Calculated properties

According to r²SCAN on r²SCAN+rVV10 geometries, reacted SOCl2 (split into ClOS (on Ir and O) and Cl (on Ir)) on (2×2) phase of fcc-site O on Ir(111) at 1/4 ML coverage (θ = 0.98 nm⁻²) (remark: other products may be lower) has a post-adsorption work function φ of 5.98 eV.